Computed values

[PBEsol + Boltzmann transport with a constant relaxation time] SrNb4O6 (space group P4/mmm), r2SCAN structure (remark: the same calculation in r2SCAN missed its lab check on Hall coefficients for a constant mean free path; the mean Hall coefficient's sign depends on the scattering that is assumed; so anisotropic that a polycrystal's value can lie far from the mean; numerically unsure, as it hardly conducts in one direction): ordinary Hall effect (OHE) coefficient in a weak a-axis magnetic field at 295 K (negative for electrons) = 1.71 ×10⁻¹⁰ m³/C, weak-field ordinary Hall constant at 295 K for a c-axis field (positive if hole-like) = -2.38 ×10⁻¹⁰ m³/C, orientationally averaged weak-field ordinary Hall coefficient at 295 K = 0.349 ×10⁻¹⁰ m³/C
[RPBE//rev-vdW-DF2] surface reaction CH3Br(a) → CH3(a) + Br(a) on the Si termination of TiSi(210) (unit cell axes b < c < a): forward barrier E_a,fwd, referenced to the adsorbed reactant = 0.96 eV, transition-state energy relative to the gas-phase reactant = 0.74 eV
[ωB97M-V//ωB97X-D3(BJ)] gaseous GeBrI2, name: bromodiiodogermyl radical: change in cation energy upon geometry optimization from the neutral structure = -0.87 eV, E(anion//anion) − E(anion//neutral) = -0.80 eV
[CCSD(T)//ωB97X-D3(BJ)] gaseous Ir(OMe)2, name: dimethoxoiridium (remark: not checked against measurements): anion vertical detachment energy = 2.15 eV
[r2SCAN-D4/SMD//B3LYP-D4] aqueous scission of the germanium–oxygen bond in GeH2(SiH3)-OH (a molecular model for SiGe) by HF in the presence of H3O⁺, 3 further explicit waters, etchant at 1 mol/L, its parts already together, associative path (remark: this method missed its lab check): Gibbs free energy of association of the separated reactants into the reactant complex at 25 °C = 14.2 kJ mol⁻¹, G_rel of the intermediate (adduct, 25 °C, separated reactants as reference) = 9.7 kJ mol⁻¹, Gibbs energy ΔG of the post-reactive complex relative to the reactants at infinite separation (25 °C) = 5.3 kJ mol⁻¹
[LC-ωPBE-D3(BJ)/SMD//B3LYP-D4 with no outer waters] aqueous conversion of [Hf(C3H2O4)(OH)2(H2O)3] (distorted pentagonal bipyramidal, singlet, ligand bound by 2 carboxyl O) to [Hf(C3H3O4)(OH)3(H2O)2] (octahedral, singlet, ligand bound by 1 carboxyl O, protonated at carboxyl O), balanced by liquid water; ligand, in any protonation state: malonate (remark: not checked against measurements): ΔG° at 25 °C = 13.0 kJ mol⁻¹
[PBE0-D3(BJ)//ωB97X-D3(BJ)] gas-phase dissociative ionization e⁻ + In(iPr)2 → In(iPr) + iPr⁺ + 2 e⁻ (remark: not checked against measurements): thermodynamic threshold energy at 0 K = 8.12 eV
[HISS] O vacancy near the interface in Hf0.5Zr0.5O2/SiO2/Si(001), 0.1 Å into the amorphous Hf0.5Zr0.5O2 from interface 2, the first interface of SiO2 with Hf0.5Zr0.5O2, total charge 0, reaction: the O vacancy + H2 → 2 H on its cations (remark: one path at one site in one model; an end point may not be fully relaxed; not checked against measurements): energy change from the isolated neutral site and gaseous H2 to the initial state = 1.17 eV, E_TS relative to neutral site + H2(g) = 1.44 eV, final-state energy relative to the isolated neutral site and gas-phase H2 = -0.83 eV
[transition-state theory on ωB97M-V//PBE0-D3(BJ)] gas-phase reaction ZnH(vinyl) → ZnH2 + C2H2 (remark: not checked against measurements): base-10 logarithm of the high-pressure limiting rate constant (in s⁻¹) at 200 °C = -12.3, base-10 logarithm of the high-pressure limiting rate constant (in s⁻¹) at 300 °C = -7.8, base-10 logarithm of the high-pressure limiting rate constant (in s⁻¹) at 400 °C = -4.6
[r2SCAN+rVV10 on rescaled rev-vdW-DF2 geometries] substitutional W at the Co site 0.1 Å below the Co/Si-terminated CoSi(100) surface (remark: the same calculation in rev-vdW-DF2 missed its lab check on pure metals; the slab may have a lower magnetic state; the clean slab may be magnetic): substitution energy of W for Co relative to solid W and ferromagnetic bulk Co = 1.99 eV
[PBEsol on rescaled r2SCAN geometries] ruthenium metal (space group P63/mmc), freestanding 1.22-nm-diameter nanowire oriented along the [0001] direction, 37 atoms per repeat (remark: not checked against measurements): excess energy with respect to bulk at 0 K = 1.036 eV/atom, energy relative to bulk, normalised to the nominal surface area (T = 0 K) = 3.79 J/m²
[r2SCAN+rVV10] (Zn, Zr)-codoped w-AlN with Zn on 16.7% and Zr on 16.7% of cation sites, (0001) film at 0% biaxial strain, one quasi-random Al32Zn8Zr8N48 cell, single domain (remark: this method missed its lab check): piezoelectric modulus d33,f of a laterally clamped film along the surface normal = 7.85 pm/V
[HSE06 hybrid DFT] HfO2 in the tetragonal P42/nmc phase with 3.12% silicon substitution on the cation sublattice, stress-free, one quasi-random Hf31SiO64 cell (remark: the same calculation in r2SCAN+rVV10 missed its lab check; the tetragonal cell is distorted, and is tetragonal only on average; the cell is held, and may deform if free; functionals disagree widely): mean static relative permittivity at constant strain = 26.1, lowest principal clamped static permittivity ε^S = 17.8, intermediate principal clamped static permittivity ε^S = 27.9, largest principal static relative permittivity ε^S = 32.5
[r2SCAN meta-GGA] Ti-decorated Σ13 [001](320) symmetrical tilt boundary in fcc copper, 1.45 solute atoms per nm² (remark: this method missed its lab check): impurity segregation energy at its preferred segregation site, relative to its preferred site in bulk copper (negative if bound) = -0.57 eV
[harmonic free energies on rev-vdW-DF2] cobalt (0001) substrate carrying an adsorbed layer of atomic zinc, 0.85 nm² cell (remark: not checked against measurements; rough, and ignores reactions): equilibrium coverage (400 °C, under 10 Pa of Zn) = 14.1 per nm²
[transition-state theory on optB88-vdW//r2SCAN+rVV10] clean TiN(100), RuO4 adsorbed on a full inhibitor layer of benzotriazole (bound by benzotriazole → C6H4N3* + ½ H2; 5.0 per nm²), 1.78 nm² cell, gas at 10 Pa (remark: not checked against measurements; it binds more strongly between the inhibitors; the adsorbed precursor is ionized, so this holds only at about one per cell; with estimated vibrations): log10 of the equilibrium fractional coverage by the intact molecule at 250 °C, ignoring reactions = -4.3
[HSE06 on r2SCAN+rVV10 geometries] ferroelectric orthorhombic (Pca2_1) HfO2 with 1.56% uncompensated oxygen vacancies (per O site), (111) film at +2% biaxial strain, Hf32O63 cell, uniform polarization reversal with the polar and spacer layers swapping roles (remark: another path to the same state is lower): computed E_gap (at the transition state) = 2.84 eV
[r2SCAN+rVV10] SiF4 on the AlN(0001) surface with 3/4 ML NH2 and 1/4 ML NH3 on the top Al atoms, coverage 1.00 per nm², intact (remark: not checked against measurements; the slab has an unscreened polarization field): adsorption energy, negative when adsorption is favourable = -0.35 eV
[r2SCAN+rVV10] Ruddlesden–Popper (RP) compound Sr3Ti2O7, (001) film at +0.5% biaxial strain, space group I4/mmm (remark: not checked against measurements): average Sr bond length = 2.693 Å, shortest bond distance involving strontium = 2.469 Å, Sr effective coordination number = 9.7, largest deviation of Sr from its ideal lattice site = 0.01 Å, average Ti bond length = 1.957 Å, shortest bond distance involving titanium = 1.946 Å
[HSE06-D3(BJ)//r2SCAN+rVV10 with a CCSD(T) cluster correction] otherwise H-terminated Si(001)-2×1 with +1.5% in-plane strain, reaction Cl* + H* → HCl(g) (recombinative desorption) at the two atoms of one dimer (Si-Cl and Si-H), 2.44 nm² cell (remark: r2SCAN+rVV10 missed its lab check on barriers; a bare dimer is flat rather than buckled in some state; no saddle was found; on this stretched face a flat dimer may be lower): ΔE‡ = 2.95 eV
[HSE06 on r2SCAN geometries] amorphous In-Ga-Zn oxide (In:Ga:Zn = 1:1:4), Zn atom (bonded to 4 O; 3.89 Å from the defect) at an O vacancy holding one H (charge +1; as H on metal; the missing O was bonded to 1 In and 2 Zn; nearest metals Zn at 1.8 Å, In at 2.0 Å, Zn at 3.0 Å, Zn at 3.1 Å and Ga at 3.1 Å) (remark: such values missed their lab check; a learned potential made the glass): zinc-67 quadrupolar coupling C_Q = 22.3 MHz
[RPBE at r2SCAN's lattice] beta-silicon nitride (space group P63/m), hydrogen–germanium defect pair (H_{i}–Ge_{Si}), charge +1, C1 symmetry, local vibrational mode: the highest of 4, mainly a stretch of N-H (remark: rough, as the stretch pulls hard on its neighbours): harmonic vibrational frequency = 2405 cm^-1
[HSE06 ΔSCF on r2SCAN geometries] indium(III) phosphide, arsenic on the indium site (As_{In}), charge 0, atom: In with 4 P at 2.55 to 2.57 Å, 4.2 Å from the defect (remark: such values missed their lab check, which had only other elements; one k-point can split like atoms by about 0.3 eV): In 3d core-level shift relative to the perfect crystal = 0.02 eV
[r2SCAN meta-GGA] sinoite (disilicon dinitride oxide), silicon monovacancy (V_{Si}), charge 0, atom: Si with 1 O at 1.65 Å, 2 N at 1.74 to 1.78 Å and 1 Si at 2.49 Å, 1.5 Å from the defect (remark: the vacancy's electrons may be shared out unevenly): QTAIM atomic charge of Si in the ground state = 2.34 e, shift in the QTAIM atomic charge of Si from its value in the defect-free crystal = -0.79 e
[r2SCAN + transition-state theory with r2SCAN vibrations] calcium monosilicide (space group Cmcm), Ca–Si vacancy pair (remark: this method missed its lab check on diffusion in compounds; uses lower magnetic states in which it wasn't relaxed): log10 of the defect diffusion coefficient along the c axis in cm²/s at 300 °C = -13.3
[HSE06 on r2SCAN+rVV10 geometries] wurtzite ZnO doped with 33.3% Sr on the cation sites, stress-free, one quasi-random Zn32Sr16O48 cell, uniform polarization reversal through the layered hexagonal structure (remark: not checked against measurements): ferroelectric switching barrier = 127.7 meV per formula unit
[r2SCAN-D4//PBE0-D3(BJ)] gas-phase reaction MoOI4 → MoOI3 + I: bond dissociation enthalpy (BDE) at 298 K = 87.6 kJ mol⁻¹
[r2SCAN+rVV10] non-crystalline SiOCN with 11 atom % H (represented by Si40O40N18C10H14), one NO molecule, at one cell's bottleneck, in a ring of 8 Si, 1 C, 2 N and 5 O atoms, centred 2.2 Å from the nearest atom of the undisturbed glass, closest contact O to H 2.24 Å (remark: the glass is a bond-switching model; the search can miss sites where the gas takes an electron or reacts; the top is approximate, as no saddle converged): length of the jump through the saddle point = 5.2 Å, greatest start-to-end displacement of an atom of the glass matrix in the activated hop = 0.0 Å, migration energy E_m for that individual jump from its shallower side, computed with coarser settings = 0.34 eV, hopping barrier for that one jump from its deeper minimum, using coarser settings = 0.36 eV
[r2SCAN meta-GGA] surface Hf vacancy on Hf/Si-terminated HfSi(110) (FeB structure), ideal cut (remark: this method missed its lab check on pure metals' adatoms; another, rearranged cut of this plane is lower; this ideal face wouldn't be stable in equilibrium): hopping barrier along [001] = 3.80 eV
[DFT (PBEsol)] CaPt2Ge2 (space group P4/nmm), r2SCAN structure: areal ballistic conductance for transport normal to the (001) plane = 0.182 ×10¹⁵ S/m², areal ballistic conductance for transport normal to the (100) plane = 0.696 ×10¹⁵ S/m², areal ballistic conductance for transport normal to the (110) plane = 0.694 ×10¹⁵ S/m², areal ballistic conductance for transport normal to the (101) plane = 0.647 ×10¹⁵ S/m², areal ballistic conductance for transport normal to the (111) plane = 0.666 ×10¹⁵ S/m²
[PBEsol on rescaled r2SCAN geometries] rhodium silicide (space group Pnma) (remark: not checked against measurements): bulk ballistic conductance per unit area along [010] at 300 K = 0.382 ×10¹⁵ S/m²
[DFT-LDA] zinc blende Al0.75Sc0.25N with Ca on 2.08% of the cation sites and Hf on 2.08% of the cation sites, stress-free, one quasi-random Al34Sc12HfCaN48 cell (remark: not checked against measurements): E − E_wz = 111.6 meV per formula unit